Calculated properties

- InAlO3 in R3m: PBEsol lowest optical phonon at the zone centre (negative if imaginary) 179.8 cm⁻¹, mean electronic relative permittivity 4.011, long-wavelength refractive index (mean over directions) 2.003, birefringence (extraordinary less ordinary index) -0.068
- titanium orthosilicate in Cmmm: PBE lowest optical phonon at the zone centre (negative if imaginary) 25.86 cm⁻¹
- AgSnN in P63mc: PBEsol lowest optical phonon at the zone centre (negative if imaginary) -41.63 cm⁻¹
- ordered Si0.125Ge0.875 in P3m1, -3% axial strain in the [0001] direction: Tersoff (force field) lowest optical phonon at the zone centre (negative if imaginary) 71.34 cm⁻¹
- YGaAl2N4 in Cm: PBEsol lowest optical phonon at the zone centre (negative if imaginary) 122.0 cm⁻¹, mean electronic relative permittivity 5.883, long-wavelength refractive index (mean over directions) 2.425
- α-strontium disilicide, under biaxial strain of +1.5% in the (001) plane: PBEsol lowest optical phonon at the zone centre (negative if imaginary) 61.32 cm⁻¹
- InAuO in Cmme: MACE-MPA-0 (machine-learned potential) lowest optical phonon at the zone centre (negative if imaginary) -49.23 cm⁻¹
- germanium carbide in R-3m: PBE lowest optical phonon at the zone centre (negative if imaginary) 136.7 cm⁻¹
- Na2Au2TeSe in P4mm, pressure: 1.5 GPa: PET-MAD-S 1.6 (machine-learned potential) lowest optical phonon at the zone centre (negative if imaginary) -61.88 cm⁻¹
- PdFe in P-6m2: PET-OMat-S (machine-learned potential) lowest optical phonon at the zone centre (negative if imaginary) 126.1 cm⁻¹
- tungsten dinitride in P63/mmc, +2.4% axial strain in the [0001] direction: PBEsol lowest optical phonon at the zone centre (negative if imaginary) 124.0 cm⁻¹, mean electronic relative permittivity 14.07, long-wavelength refractive index (mean over directions) 3.751
- Cu2AgIn in F-43m, lattice parameters set to Li2AgIn values: vdW-DF-C09 lowest optical phonon at the zone centre (negative if imaginary) 86.47 cm⁻¹
- ordered Ga0.25Al0.75N in P3m1, -1.5% biaxial strain parallel to (0001), zero out-of-plane strain: PBEsol lowest optical phonon at the zone centre (negative if imaginary) 127.3 cm⁻¹, mean electronic relative permittivity 4.772
- Ru2GeO in P-6m2: MACE-MPA-0 (machine-learned potential) lowest optical phonon at the zone centre (negative if imaginary) -75.22 cm⁻¹
- Sn2CGe in P3m1: PET-OMAD-S (machine-learned potential) lowest optical phonon at the zone centre (negative if imaginary) 57.52 cm⁻¹
- HfMoV2S8 in P2/m: MACE-MPA-0 (machine-learned potential) lowest optical phonon at the zone centre (negative if imaginary) 61.68 cm⁻¹